Simulation summary

* AuCuSn2 (space group P3m1): PET-OMat-S (machine-learned potential) formation energy -0.13 eV per atom
* HfMoSi (space group Pnma), (100)-oriented surface, 13.8 Å film: PET-OMAD-S (machine-learned potential) surface energy 3.01 J/m²
* Al4F3N3 (space group C2): PBE lowest optical phonon at the zone centre (negative if imaginary) 168.0 cm⁻¹
* C3Nb2Ta (space group R32): PBE (remark: doubtful: it includes the strain energy of another functional's geometry) energy of mixing from NbC and TaC in the P-6m2 structure -0.811 meV/atom
* Hg4S3Se (space group Pmm2): Stillinger-Weber (force field) volume 25.8 Å³ per atom
* InN, (110) thin film, about 8 Å thick, with Ti for the outermost In: PBE density of states within about 0.2 eV of the Fermi level 0.503 states/eV per atom, spin polarisation near the Fermi level 64.91 %, largest spin moment on one atom 0.378 μB
* LaO6RuSr2 (space group R-3), neutral Sr vacancy, 30-atom cell: r²SCAN (remark: not the ground state) net spin moment of the cell 7 μB, largest spin moment on one atom 1.461 μB
* arsenolamprite (As), 2D slab, 3 layers: r2SCAN+D3(BJ) ionization potential 4.53 eV
* AuCuAl2 (space group P21/m), (001) surface, 12.6 Å film: PBEsol work function 4.64 eV
* Ti4CN3 (space group P4/mmm), neutral Ti vacancy (next to 4 C and 2 N), 32-atom cell, from the pure elements: PBE (remark: doubtful: it includes the strain energy of another functional's geometry) formation energy 5.55 eV
* FeB-type HfSi (space group Pnma), (100) surface, 13.7 Å film: PBEsol surface energy 2.72 J/m²
* B8Nb2TiZr (space group Cmmm): r²SCAN mean distance from Ti to its 12 nearest neighbours 2.436 Å
* NiAs-type BiRh, (10-10)-oriented surface, 7.2 Å film: PBE work function 4.20 eV
* AgLiMg2 (space group Fm-3m): r2SCAN+rVV10 density of states within about 0.2 eV of the Fermi level 0.323 states/eV per atom, mean Fermi velocity 11.02 10⁵ m/s
* As2In4PSb (space group Cmmm), neutral P on the In site (next to 2 As, 2 P and 2 Sb), 32-atom cell: PBEsol density of states within about 0.4 eV of the Fermi level 0.451 states/eV per atom
* Sb4SeS3Te2 (space group Pm): PBE+D3(BJ) highest zone-centre vibration of the computed cell 249.6 cm⁻¹, energy of mixing from Sb2Se2Te and Sb2S2Te in the R-3m structure -0.540 meV/atom
* marcasite-type RuSb2 (space group Pnnm), (100)-oriented surface, 9.0 Å film: PBE surface energy 1.59 J/m²
* AsGaInSb (space group R3m), (11-20)-oriented surface, 6.6 Å film: PW91 electron affinity 4.47 eV
* CHfN2Zr2 (space group P3m1), neutral C vacancy, 24-atom cell, from the pure elements: PBEsol formation energy 1.74 eV
* tetragonal BiOCl (space group P4/nmm), sheet, 2 layers: PBE+D3(BJ) electron affinity 4.78 eV
* α-BrNTi, 2D slab, 1 layer: LDA electron affinity 5.90 eV
* CuO (space group P42/mmc), (101) surface, 10.2 Å film: PBEsol (remark: doubtful: it includes the strain energy of another functional's geometry) surface energy 0.80 J/m²
* GaInS3 (space group Cm), (010)-oriented surface, 7.6 Å film: PBE mean distance to the nearest neighbour 2.340 Å, distance between the film's outermost nuclei 7.244 Å, shortest distance between two atoms 2.219 Å
* TiPtSe3Te (space group Cm), sheet, 4 layers: PBE+D3(BJ) density of states within about 0.2 eV of the Fermi level 0.262 states/eV per atom